{"compound": "monoclinic ZrSi3C2Ge2", "space_group": "Pm", "method": "r²SCAN", "density of states N(E) averaged over approximately EF ± 0.2 eV [states/eV per atom]": 0.280}